DFT results

1. wurtzite GaN in P63mc, Na on Ga's site, charge +1, C3v symmetry, local vibrational mode: the highest of 3, 2-fold degenerate, in a phonon gap: r²SCAN (remark: the ground state's spin is unsure) highest single-atom kinetic energy fraction of the mode among 3 N neighbors at 2.21 Å from the defect Na atom 0.31, fraction of the mode's kinetic energy on an N atom 2.21 Å from the defect's Na (2nd largest fraction among 3 such atoms) 0.25, mode kinetic energy fraction on N at 2.21 Å from the defect Na atom (3rd highest value among 3 such neighbors) 0.20, mode kinetic energy fraction on the defect Na 0.14
2. InP, P on the In site, charge 0, C3v symmetry, local vibrational mode: the 3rd highest of 6, mostly of atoms other than the defect's P, in a phonon gap: r²SCAN fraction of the mode's kinetic energy on one P atom 2.26 Å from the defect P (largest among 3 such atoms) 0.43, weight in the mode's kinetic energy distribution (KED) of a single P at 2.26 Å from the defect P, 2nd highest of 3 such atoms 0.23, fraction of the mode's kinetic energy on one P atom 2.26 Å from the defect P (3rd largest among 3 such atoms) 0.21
3. 4H-SiC, pair made of a S atom occupying a C lattice site and interstitial N, 4H polytype, charge -1, Cs symmetry, local vibrational mode: the only one: r²SCAN lesser of the fractional contributions to the mode kinetic energy from the 2 Si neighbours 1.75 Å away from the N of the defect 0.03, inclination to the c axis of the motion of the nitrogen atom in the defect 90 degrees
4. polar orthorhombic HfO2 in Pca2_1, pair made of a N atom occupying an O lattice site and a Si atom occupying a Hf lattice site, charge +1, at a 3-fold site of O, C1 symmetry, local vibrational mode: the 3rd highest of 3: r²SCAN (remark: may lie within the host's longitudinal optical band) mode kinetic energy fraction on O at 1.67 Å from the defect's Si 0.44, mode kinetic energy fraction on the defect N 0.18, mode kinetic energy fraction on the defect Si 0.11, mode kinetic energy fraction on O at 1.66 Å from the defect's Si 0.09, mode kinetic energy fraction on O at 1.71 Å from the defect's Si 0.05, mode kinetic energy fraction on O at 1.55 Å from the defect's N 0.02